Calculated properties

monoclinic TaNbO5 (Cc) by r2SCAN => electronic permittivity 5.09, ionic permittivity 31.3, refractive index 2.26, birefringence 0.274, reflectance below the gap 0.149, electronic polarisability 12.6 Å³ per formula unit
cubic Rb2NaMoF6 (Fm-3m) by HSE06 => electronic permittivity 2.15, refractive index 1.47, birefringence 0.000, reflectance below the gap 0.036, electronic polarisability 10.6 Å³ per formula unit